DFT results

## Sc3Pt2Sn3 (P-62m), (10-10) surface, 6.4 Å film
DFT-HSE06 results
density of states within about 0.2 eV of the Fermi level: 0.465 states/eV per atom

## TiZrHf3Se10, S_Se center (site 2 of 10) in a sheet, 1-in-20 replacement
DFT-r2SCAN results
lattice constant a: 3.741 Å
lattice constant b: 16.27 Å
height between the outermost atoms: 3.221 Å
mean distance from the doped site to its 3 nearest neighbours: 2.502 Å
change in area per atom: -0.375 %

## rhombohedral Al3GaP3Sb (R3m)
MACE-MPA-0 (machine-learned potential) results
shear modulus (Hill average): 40.25 GPa
Young's modulus (Hill average): 103.7 GPa
elastic constant C11: 142.1 GPa
elastic constant C12: 54.04 GPa
elastic constant C13: 47.53 GPa
elastic constant C33: 154.5 GPa

## monoclinic ZnCu3 (C2/m), V_Cu^0 center (site 1 of 3), supercell size: 32 atoms
DFT-PBEsol results
density of states within about 0.4 eV of the Fermi level: 0.270 states/eV per atom